First-principles data

Within AM05, RhAsTe (space group P2_13, cubic) is found to have a calculated energy band gap of 0.6 eV.
Within HISS, NiSn(10-11) surface (space group P6/mmm, hexagonal) (8.3 Å film) is found to have a calculated energy band gap of 0.0 eV.
TiVAs(100) surface (space group P4/nmm, tetragonal) (10.6 Å film) was studied in HSE, where its calculated energy band gap equals 0.0 eV.
LaPdP(11-20) surface (space group P6_3/mmc, hexagonal) (8.5 Å film) was studied in HISS, where its calculated energy band gap equals 0.6 eV.